Relaxed structures from a DFT study of an In vacancy near the interface of Al2O3 on In-terminated InP(001)

They can include metastable forms and reference structures, such as a clean host or a free molecule. Learned potentials proposed many of the starting structures, and made any amorphous part.

A periodic cell (Al58H2In55O98P48, charge +1), relaxed in r2SCAN:
261
Lattice="11.8136 0 0 0 11.8136 0 0.3338 0.4991 31.6408" pbc="T T T"
In 6.446 5.74 0.008
In 0.512 0.166 0.065
In 8.976 3.064 0.14
O 7.881 10.87 0.115
In 2.744 3.355 0.242
In 11.489 6.315 0.173
In 6.053 0.062 0.428
In 8.921 9.258 0.915
In 2.93 9.111 1.005
P 4.494 4.825 1.587
P 7.389 1.815 1.716
P 10.257 4.676 1.712
P 1.524 1.754 1.838
P 7.294 7.529 1.788
P 1.334 7.453 1.872
P 10.632 10.823 1.88
P 4.529 10.679 2.058
In 8.938 0.345 3.217
In 11.801 3.243 3.197
In 5.872 3.329 3.154
In 8.828 6.137 3.269
In 3.053 6.156 3.269
In 0.036 9.162 3.342
In 2.947 0.37 3.406
In 5.96 9.038 3.388
P 1.519 4.682 4.705
P 10.331 7.642 4.743
P 7.47 10.624 4.731
P 4.521 1.825 4.763
P 10.343 1.815 4.775
P 7.335 4.713 4.781
P 4.379 7.711 4.868
P 1.52 10.624 4.853
In 5.933 0.252 6.208
In 2.946 3.206 6.21
In 8.863 3.265 6.223
In 11.874 6.197 6.178
In 8.901 9.141 6.239
In 11.799 0.299 6.26
In 5.922 6.245 6.263
In 3.002 9.272 6.409
P 7.429 1.698 7.729
P 1.493 1.765 7.719
P 4.396 4.728 7.699
P 10.341 4.758 7.673
P 1.502 7.675 7.72
P 7.381 7.747 7.774
P 10.326 10.617 7.767
P 4.439 10.838 7.907
In 6.122 3.438 8.952
In 11.817 3.272 9.122
In 2.947 6.201 9.211
In 8.919 6.244 9.17
In 11.872 9.165 9.199
In 8.887 0.277 9.29
In 5.897 9.242 9.262
In 3.043 0.678 9.494
P 1.501 4.677 10.632
P 1.574 10.654 10.637
P 10.466 1.699 10.666
P 7.473 4.686 10.661
P 4.518 7.603 10.661
P 10.414 7.648 10.681
P 7.383 10.662 10.904
In 3.032 2.864 11.665
In 3.039 9.133 12.036
P 6.067 0.228 12.104
In 8.914 3.105 12.076
In 5.95 6.09 12.167
In 11.873 6.118 12.164
In 8.926 9.03 12.213
In 11.884 11.986 12.204
P 4.757 10.65 13.344
P 4.429 4.417 13.359
P 7.405 1.48 13.463
P 1.582 1.759 13.51
P 10.389 4.562 13.617
P 1.605 7.631 13.593
P 7.513 7.483 13.655
P 10.411 10.472 13.66
In 3.138 0.25 14.816
In 3.051 5.971 14.915
In 5.904 3.063 14.957
In 6.071 9.125 14.957
In 11.898 3.132 15.135
In 8.96 12.002 15.088
In 8.977 5.985 15.194
In 11.851 8.954 15.151
P 4.626 7.502 16.334
P 1.527 10.708 16.294
P 4.667 1.418 16.447
P 1.604 4.655 16.544
P 7.313 10.704 16.487
P 10.444 1.592 16.623
P 7.4 4.461 16.565
P 10.528 7.373 16.735
In 3.017 9.044 17.423
In 3.056 2.884 17.636
In 8.855 9.043 17.55
In 6.321 6.365 17.916
In 8.842 2.918 18.134
In 0.385 0.358 18.155
O 1.492 7.925 18.313
In 6.048 0.295 18.476
In 0.529 6.11 18.451
O 7.287 8.05 18.563
O 1.505 1.992 18.757
O 7.78 1.349 19.129
O 4.426 3.276 19.134
H 9.588 4.042 19.216
O 2.667 10.109 19.262
O 8.603 10.188 19.339
O 3.326 5.948 19.639
O 4.298 0.641 19.739
Al 1.296 8.961 19.712
O 5.612 10.203 19.771
O 0.673 4.549 19.889
O 6.033 5.786 19.926
Al 7.117 9.241 19.889
O 11.399 9.307 19.95
Al 4.556 4.784 19.977
O 11.523 11.755 20.07
Al 1.094 2.87 20.224
Al 10.077 10.626 20.306
Al 3.948 10.803 20.301
O 11.72 6.912 20.599
Al 4.352 2.192 20.736
Al 7.933 1.385 20.948
O 11.376 2.432 20.988
O 6.221 2.144 21.099
Al 3.044 6.766 21.124
O 2.24 8.294 21.066
O 2.566 2.89 21.211
O 9.499 0.412 21.311
Al 0.405 5.456 21.379
O 7.128 8.193 21.355
Al 6.163 6.676 21.507
Al 10.938 8.3 21.473
O 4.714 3.981 21.566
O 9.546 9.508 21.582
O 8.501 3.027 21.674
Al 11.344 0.764 21.782
O 3.146 10.611 21.957
Al 10.225 3.224 22.123
Al 6.659 3.641 22.105
O 2.07 5.606 22.112
O 4.501 6.868 22.107
O 7.268 11.925 22.128
O 4.24 1.129 22.331
O 10.882 4.857 22.381
O 1.208 0.873 22.534
O 6.878 5.407 22.528
Al 3.026 4.035 22.581
O 9.83 7.35 22.607
Al 2.126 9.219 22.598
Al 8.44 8.538 22.66
O 0.308 9.028 22.651
Al 5.913 1.031 22.81
Al 8.915 11.496 23.004
Al 2.816 12.088 22.992
O 10.809 11.437 23.19
O 10.932 2.275 23.441
O 6.453 2.645 23.554
Al 10.197 5.989 23.634
O 1.568 3.692 23.753
O 2.848 8.07 23.764
O 8.508 9.956 23.839
Al 0.988 2.006 23.947
O 4.108 4.713 23.86
Al 3.776 6.529 23.962
O 7.569 7.683 24.003
Al 11.735 10.194 23.959
O 8.771 1.094 24.148
Al 7.166 5.996 24.23
O 1.757 10.309 24.206
O 8.874 5.17 24.431
O 2.746 1.196 24.535
O 6.098 0.41 24.583
O 11.667 6.331 24.586
Al 7.269 1.722 24.797
O 5.275 6.826 24.839
Al 1.132 5.073 24.86
Al 10.232 1.63 25.101
Al 2.365 8.947 25.232
Al 8.133 8.941 25.276
O 12.018 1.405 25.409
Al 4.984 4.524 25.384
O 6.723 4.742 25.407
O 2.567 5.929 25.371
O 10.957 9.551 25.4
O 6.324 9.555 25.571
O 9.4 7.579 25.748
Al 8.455 4.123 25.896
Al 11.32 7.748 25.862
O 10.155 3.313 25.978
Al 5.374 8.149 26.033
Al 3.647 1.372 26.057
O 4.565 2.941 26.133
Al 6.043 11.228 26.061
O 7.767 2.489 26.244
O 3.695 8.727 26.35
O 0.999 4.264 26.449
O 1.205 8.302 26.367
O 9.685 0.463 26.494
O 4.527 11.797 26.747
O 8.549 9.719 26.886
Al 10.229 10.513 26.876
Al 0.713 0.965 26.996
O 4.46 5.311 27.003
Al 2.579 5.075 27.138
Al 11.369 3.588 27.244
O 11.056 6.532 27.2
Al 9.289 6.645 27.238
O 6.523 7.451 27.242
O 12.028 11.162 27.237
O 2.353 1.429 27.307
O 8.605 5.048 27.436
O 6.897 12.079 27.413
Al 8.382 1.288 27.595
Al 2.563 8.077 27.742
Al 4.779 3.633 27.896
O 11.51 1.992 28.05
O 1.892 6.417 28.103
Al 7.623 8.865 28.249
Al 5.516 6.324 28.261
O 3.036 3.785 28.372
O 10.774 9.429 28.423
O 4.118 7.539 28.546
Al 5.349 12.153 28.533
O 4.855 2.066 28.636
O 6.122 4.626 28.647
Al 12.052 6.139 28.562
O 6.051 9.691 28.619
O 8.809 7.479 28.66
O 8.531 2.684 28.766
O 11.642 4.433 28.824
Al 0.378 10.362 28.773
Al 3.034 1.915 28.935
Al 7.851 4.264 28.909
O 1.969 9.516 28.856
O 9.186 12.134 29.046
O 3.649 11.942 29.339
Al 10.638 1.225 29.422
Al 5.139 8.558 29.568
Al 9.976 8.407 29.681
O 11.445 7.119 29.815
O 8.44 9.55 29.768
O 6.093 7.099 29.93
O 11.778 11.715 29.902
Al 2.988 10.499 29.972
Al 8.017 11.219 29.999
O 6.412 12.026 30.026
O 1.73 2.17 30.165
Al 0.55 3.508 30.179
O 8.1 4.851 30.619
O 10.897 2.491 30.734
O 4.143 9.375 30.722
H 4.299 3.077 30.907
O 1.25 4.762 31.209
O 10.345 8.455 31.44
O 2.091 10.849 31.44

A periodic cell (Al58H2In55O98P48, charge +1), relaxed in r2SCAN:
261
Lattice="11.8136 0 0 0 11.8136 0 0.3338 0.4991 31.6408" pbc="T T T"
In 6.448 5.707 -0.002
In 0.513 0.142 0.06
In 8.979 3.036 0.135
O 7.877 10.844 0.113
In 2.744 3.299 0.213
In 11.497 6.28 0.165
In 6.051 0.033 0.429
In 8.911 9.224 0.896
In 2.933 9.08 1.001
P 4.51 4.75 1.563
P 7.409 1.772 1.717
P 10.276 4.635 1.712
P 1.538 1.712 1.839
P 7.305 7.48 1.782
P 1.348 7.404 1.861
P 10.64 10.777 1.862
P 4.543 10.631 2.066
In 8.963 0.298 3.213
In 11.813 3.193 3.203
In 5.889 3.276 3.155
In 3.062 6.07 3.233
In 8.839 6.088 3.266
In 0.038 9.112 3.324
In 2.964 0.33 3.408
In 5.976 8.982 3.39
P 1.543 4.617 4.714
P 10.349 7.588 4.738
P 7.495 10.574 4.709
P 4.537 1.78 4.766
P 10.367 1.767 4.782
P 7.374 4.644 4.773
P 4.42 7.57 4.821
P 1.532 10.56 4.83
In 5.995 0.228 6.208
In 0.069 6.127 6.182
In 8.918 9.1 6.234
In 11.831 0.251 6.255
In 3.009 3.184 6.252
In 8.872 3.197 6.261
In 5.941 6.119 6.29
In 3.006 9.104 6.302
P 1.547 1.702 7.732
P 7.429 1.696 7.738
P 10.394 4.678 7.689
P 1.506 7.602 7.712
P 7.423 7.65 7.726
P 4.509 10.591 7.72
P 10.349 10.579 7.745
P 4.473 4.626 7.769
In 11.854 3.183 9.181
In 3 6.142 9.197
In 8.917 6.156 9.173
In 11.851 9.099 9.189
In 3.051 0.242 9.253
In 8.85 0.225 9.283
In 5.954 3.124 9.277
In 5.963 9.142 9.258
P 1.506 4.679 10.647
P 7.46 4.677 10.644
P 1.512 10.566 10.649
P 10.394 1.719 10.665
P 4.479 7.603 10.658
P 10.389 7.617 10.66
P 4.549 1.623 10.79
P 7.339 10.633 10.796
In 3.018 3.189 12.101
In 5.993 6.15 12.142
In 3.025 9.122 12.142
In 8.886 9.108 12.135
In 11.862 0.231 12.157
In 8.906 3.188 12.166
In 11.869 6.151 12.183
P 4.654 10.73 13.175
P 7.353 1.652 13.378
P 1.509 1.784 13.584
P 4.493 4.656 13.578
P 10.408 4.657 13.644
P 7.497 7.592 13.641
P 1.53 7.652 13.624
P 10.353 10.562 13.614
In 5.967 9.284 14.84
In 3.15 12.041 14.782
In 8.854 0.344 14.988
In 6.003 3.118 14.986
In 3.026 6.133 15.052
In 11.785 9.054 15.13
In 11.842 3.185 15.191
In 8.959 6.09 15.194
P 1.472 10.78 16.291
P 4.662 1.468 16.406
P 4.633 7.655 16.364
P 7.265 10.791 16.426
P 10.384 1.633 16.626
P 7.421 4.565 16.608
P 1.585 4.699 16.576
P 10.507 7.474 16.733
In 2.985 9.149 17.429
In 8.807 9.136 17.519
In 3.047 2.904 17.636
In 6.306 6.45 17.923
In 0.339 0.409 18.152
In 8.832 2.979 18.158
O 1.491 7.981 18.323
In 6.033 0.347 18.451
In 0.558 6.155 18.489
O 7.289 8.118 18.574
O 1.488 2.025 18.757
O 7.762 1.397 19.133
O 4.418 3.31 19.131
H 9.594 4.059 19.272
O 2.646 10.173 19.283
O 8.591 10.252 19.331
O 3.292 5.972 19.649
O 4.29 0.682 19.734
Al 1.292 9.014 19.724
O 5.604 10.248 19.785
O 0.664 4.573 19.911
O 6.005 5.842 19.927
Al 7.112 9.295 19.904
Al 4.541 4.821 19.971
O 11.393 9.337 19.967
O 11.51 11.784 20.073
Al 1.084 2.894 20.23
Al 10.068 10.655 20.305
Al 3.947 10.847 20.31
O 11.714 6.933 20.61
Al 4.346 2.226 20.732
Al 7.924 1.41 20.947
O 11.369 2.454 20.997
O 6.212 2.17 21.108
Al 3.028 6.795 21.134
O 2.234 8.328 21.072
O 2.56 2.913 21.212
O 9.49 0.438 21.321
Al 0.394 5.478 21.396
O 7.113 8.228 21.364
Al 6.149 6.709 21.513
Al 10.93 8.327 21.476
O 4.706 4.012 21.56
O 9.525 9.531 21.576
O 8.491 3.049 21.686
Al 11.334 0.786 21.788
O 3.146 10.636 21.971
Al 10.215 3.244 22.129
Al 6.651 3.666 22.109
O 2.06 5.633 22.129
O 4.487 6.89 22.117
O 7.259 11.945 22.128
O 4.232 1.158 22.328
O 10.87 4.877 22.394
O 1.2 0.89 22.537
O 6.868 5.433 22.528
Al 3.018 4.057 22.579
O 9.824 7.377 22.613
Al 2.121 9.243 22.609
Al 8.429 8.559 22.662
O 0.301 9.049 22.657
Al 5.905 1.057 22.804
Al 8.905 11.513 23.004
Al 2.813 12.117 22.988
O 10.8 11.454 23.198
O 10.925 2.287 23.444
O 6.442 2.667 23.56
Al 10.187 6.014 23.641
O 1.561 3.707 23.754
O 2.84 8.085 23.772
O 8.502 9.973 23.845
Al 0.982 2.021 23.949
O 4.103 4.725 23.861
Al 3.771 6.543 23.963
O 7.566 7.697 24.008
Al 11.727 10.21 23.965
O 8.759 1.108 24.152
Al 7.157 6.011 24.233
O 1.746 10.319 24.221
O 8.868 5.184 24.435
O 2.741 1.209 24.537
O 6.085 0.427 24.58
O 11.665 6.346 24.588
Al 7.257 1.737 24.797
O 5.273 6.836 24.841
Al 1.128 5.086 24.861
Al 10.227 1.633 25.096
Al 2.36 8.959 25.24
Al 8.134 8.95 25.279
O 12.014 1.413 25.41
Al 4.982 4.523 25.378
O 6.719 4.75 25.407
O 2.565 5.937 25.377
O 10.952 9.557 25.404
O 6.324 9.562 25.577
O 9.401 7.582 25.749
Al 8.45 4.127 25.892
Al 11.321 7.755 25.866
O 10.149 3.313 25.977
Al 5.373 8.156 26.036
Al 3.647 1.372 26.055
O 4.565 2.94 26.129
Al 6.039 11.236 26.052
O 7.758 2.495 26.25
O 0.996 4.266 26.448
O 1.204 8.306 26.377
O 3.694 8.733 26.355
O 9.685 0.463 26.491
O 4.525 11.795 26.746
O 8.552 9.718 26.893
Al 10.228 10.513 26.878
Al 0.714 0.963 26.992
O 4.462 5.306 27.001
Al 2.581 5.072 27.136
Al 11.367 3.582 27.238
O 11.057 6.528 27.195
Al 9.292 6.639 27.233
O 6.526 7.45 27.241
O 12.026 11.162 27.237
O 2.354 1.425 27.307
O 8.606 5.044 27.435
O 6.896 12.077 27.41
Al 8.381 1.284 27.59
Al 2.567 8.073 27.741
Al 4.781 3.628 27.89
O 11.512 1.987 28.05
O 1.897 6.412 28.104
Al 5.521 6.315 28.255
Al 7.632 8.855 28.252
O 3.038 3.78 28.372
O 10.781 9.417 28.423
O 4.125 7.534 28.542
Al 5.352 12.149 28.53
O 4.858 2.059 28.628
O 6.127 4.616 28.643
Al 12.056 6.128 28.552
O 6.067 9.683 28.635
O 8.814 7.468 28.659
O 8.545 2.673 28.766
O 11.641 4.425 28.821
Al 0.384 10.353 28.768
Al 3.039 1.907 28.933
Al 7.857 4.251 28.903
O 1.975 9.511 28.856
O 9.186 12.117 29.04
O 3.655 11.935 29.342
Al 10.636 1.212 29.415
Al 5.147 8.545 29.569
Al 9.988 8.39 29.678
O 11.454 7.104 29.811
O 8.454 9.534 29.776
O 6.096 7.082 29.929
O 11.779 11.704 29.898
Al 2.996 10.489 29.973
Al 8.016 11.203 29.993
O 6.417 12.022 30.024
O 1.734 2.158 30.164
Al 0.548 3.491 30.169
O 8.107 4.829 30.616
O 10.9 2.472 30.731
O 4.15 9.362 30.721
H 4.303 3.009 30.891
O 1.256 4.735 31.206
O 10.352 8.423 31.44
O 2.098 10.828 31.443

A periodic cell (Al58H2In55O98P48, charge +1), relaxed in r2SCAN:
261
Lattice="11.8136 0 0 0 11.8136 0 0.3338 0.4991 31.6408" pbc="T T T"
In 0.503 0.132 0.059
In 8.97 3.033 0.136
O 7.863 10.849 0.115
In 2.744 3.289 0.215
In 11.489 6.269 0.164
In 6.033 0.035 0.423
In 8.891 9.214 0.881
In 2.909 9.065 0.997
P 4.498 4.754 1.542
P 7.377 1.786 1.707
P 10.258 4.633 1.708
P 1.524 1.705 1.825
P 7.291 7.472 1.764
P 10.615 10.77 1.836
P 1.323 7.396 1.862
P 4.528 10.615 2.044
In 8.934 0.295 3.168
In 11.801 3.188 3.181
In 5.877 3.307 3.155
In 3.046 6.058 3.216
In 8.82 6.089 3.258
In 11.797 9.099 3.303
In 2.957 0.318 3.374
In 5.945 8.954 3.368
P 4.519 1.783 4.732
P 10.322 1.767 4.738
P 1.521 4.614 4.692
P 10.301 7.59 4.749
P 7.484 10.547 4.663
P 7.33 4.702 4.799
P 4.415 7.535 4.813
P 1.513 10.54 4.77
In 5.962 0.186 6.109
In 11.821 0.246 6.145
In 2.998 3.193 6.212
In 8.86 3.236 6.202
In 11.844 6.111 6.15
In 2.95 9.047 6.228
In 8.819 9.059 6.245
In 5.936 6.188 6.386
P 1.446 1.745 7.65
P 4.411 10.605 7.592
P 7.398 1.667 7.662
P 10.338 4.706 7.69
P 1.493 7.554 7.688
P 10.387 10.514 7.676
P 4.497 4.56 7.776
P 7.297 7.827 7.907
In 9.21 0.515 8.924
In 2.91 0.23 9.052
In 2.993 6.083 9.14
In 8.824 6.182 9.146
In 11.84 3.239 9.163
In 11.875 9.057 9.168
In 5.972 3.055 9.275
In 5.669 9.41 9.446
P 7.468 4.62 10.636
P 4.431 7.535 10.646
P 10.456 7.51 10.631
P 1.519 10.542 10.6
P 4.55 1.359 10.666
P 10.411 1.756 10.716
P 1.606 4.574 10.656
P 5.831 11.47 11.439
In 11.904 0.196 12.109
In 3.112 3.072 12.128
In 5.984 6.093 12.078
In 2.925 8.988 12.068
In 8.867 3.185 12.245
In 0.144 6.03 12.182
In 9.242 8.784 12.403
P 4.599 10.607 13.114
P 7.339 1.668 13.481
P 1.507 1.758 13.572
P 4.554 4.608 13.569
P 7.467 7.535 13.618
P 10.354 10.636 13.618
P 10.425 4.641 13.671
P 1.502 7.624 13.653
In 3.192 0.281 14.755
In 6.06 9.297 14.835
In 8.846 0.426 15.046
In 3.096 6.129 14.991
In 6.098 3.167 15.056
In 11.833 3.153 15.211
In 9.029 6.125 15.239
In 11.764 9.063 15.153
P 1.519 10.788 16.245
P 4.655 7.685 16.338
P 4.744 1.417 16.395
P 7.313 10.779 16.45
P 1.74 4.596 16.503
P 10.437 1.601 16.692
P 7.477 4.602 16.661
P 10.558 7.499 16.753
In 2.997 9.175 17.428
In 8.846 9.124 17.521
In 3.109 2.767 17.627
In 6.337 6.474 17.908
In 0.4 0.364 18.186
In 8.873 2.975 18.195
O 1.533 7.946 18.313
In 6.061 0.304 18.461
In 1.252 5.947 18.557
O 7.301 8.129 18.576
O 1.519 2.007 18.788
O 7.77 1.387 19.139
O 4.405 3.323 19.14
H 9.605 4.022 19.349
O 2.596 10.178 19.279
O 8.588 10.256 19.345
O 4.292 0.682 19.732
O 3.208 5.958 19.686
Al 1.262 8.936 19.741
O 5.586 10.235 19.775
O 5.931 5.902 19.911
Al 7.113 9.299 19.901
O 11.369 9.317 19.942
O 0.689 4.543 19.978
Al 4.526 4.822 19.986
O 11.528 11.765 20.099
Al 1.105 2.856 20.272
Al 10.071 10.646 20.307
Al 3.92 10.844 20.298
Al 4.361 2.222 20.742
O 11.889 7.004 20.721
Al 7.932 1.405 20.952
O 11.375 2.439 21.013
O 6.221 2.177 21.11
O 2.313 8.369 21.075
O 2.583 2.897 21.242
Al 3.019 6.81 21.213
O 9.498 0.438 21.329
Al 0.406 5.49 21.438
O 7.121 8.236 21.365
Al 6.156 6.72 21.516
Al 10.957 8.335 21.497
O 4.712 4.024 21.567
O 9.547 9.546 21.602
O 8.496 3.044 21.7
Al 11.337 0.772 21.799
O 3.158 10.662 21.976
Al 10.221 3.24 22.138
Al 6.67 3.662 22.119
O 4.5 6.874 22.131
O 7.262 11.941 22.127
O 2.086 5.619 22.177
O 4.247 1.171 22.339
O 10.864 4.878 22.394
O 1.204 0.892 22.548
O 6.881 5.435 22.517
Al 3.033 4.04 22.61
O 9.835 7.379 22.611
O 0.327 9.097 22.65
Al 2.144 9.271 22.617
Al 8.44 8.564 22.665
Al 5.916 1.052 22.814
Al 8.912 11.508 23.009
Al 2.825 12.136 22.993
O 10.804 11.467 23.224
O 10.929 2.297 23.461
O 6.448 2.666 23.568
Al 10.186 6.017 23.644
O 1.565 3.701 23.768
O 2.846 8.083 23.77
O 4.117 4.711 23.884
O 8.501 9.974 23.853
Al 0.979 2.02 23.962
Al 3.769 6.53 23.995
O 7.575 7.695 24.003
Al 11.746 10.228 23.98
O 8.761 1.107 24.155
Al 7.157 6.012 24.233
O 1.767 10.327 24.239
O 8.87 5.184 24.436
O 2.747 1.218 24.543
O 6.09 0.422 24.584
O 11.668 6.345 24.586
Al 7.261 1.733 24.807
O 5.283 6.84 24.841
Al 1.127 5.084 24.869
Al 10.229 1.627 25.101
Al 2.367 8.954 25.244
Al 8.135 8.947 25.282
O 12.016 1.403 25.418
Al 4.998 4.494 25.391
O 6.728 4.747 25.407
O 2.565 5.936 25.382
O 10.959 9.555 25.404
O 6.327 9.558 25.578
O 9.405 7.58 25.748
Al 8.458 4.125 25.893
Al 11.325 7.754 25.867
O 10.152 3.31 25.981
Al 5.378 8.154 26.042
Al 3.648 1.363 26.064
O 4.58 2.92 26.141
Al 6.041 11.23 26.054
O 7.762 2.494 26.256
O 1.208 8.3 26.376
O 3.698 8.725 26.357
O 9.684 0.458 26.494
O 0.999 4.263 26.454
O 4.524 11.783 26.747
O 8.552 9.713 26.896
Al 10.229 10.509 26.881
Al 0.714 0.957 27.002
O 4.467 5.293 26.999
Al 2.586 5.065 27.143
Al 11.368 3.578 27.243
O 11.06 6.524 27.194
Al 9.294 6.637 27.233
O 6.532 7.444 27.24
O 12.027 11.155 27.239
O 2.355 1.419 27.313
O 8.609 5.042 27.436
O 6.895 12.075 27.408
Al 8.381 1.279 27.594
Al 2.567 8.066 27.743
Al 4.784 3.618 27.901
O 11.509 1.983 28.053
O 1.898 6.405 28.106
Al 5.526 6.309 28.254
Al 7.632 8.85 28.255
O 3.042 3.774 28.377
O 10.78 9.412 28.422
O 4.127 7.523 28.538
Al 5.348 12.139 28.531
O 4.856 2.049 28.635
O 6.13 4.609 28.643
Al 12.057 6.123 28.553
O 6.063 9.675 28.631
O 8.815 7.465 28.659
O 8.55 2.669 28.769
O 11.639 4.421 28.824
Al 0.382 10.347 28.77
Al 3.038 1.9 28.942
Al 7.862 4.248 28.904
O 1.974 9.502 28.852
O 9.181 12.113 29.041
O 3.651 11.925 29.342
Al 10.63 1.21 29.418
Al 5.145 8.537 29.568
Al 9.989 8.384 29.679
O 11.458 7.104 29.808
O 8.451 9.532 29.78
O 6.1 7.078 29.922
O 11.772 11.7 29.895
Al 2.993 10.479 29.971
Al 8.01 11.201 29.996
O 6.41 12.014 30.02
O 1.724 2.15 30.159
Al 0.542 3.485 30.174
O 8.107 4.828 30.613
O 10.893 2.468 30.733
O 4.142 9.349 30.719
H 4.29 2.971 30.897
O 1.253 4.729 31.207
O 10.343 8.409 31.439
O 2.085 10.817 31.433
In 6.779 6.201 31.635
